According to HSE06, CaZnPH in P6_3mc has a formation energy of -0.78 eV atom⁻¹.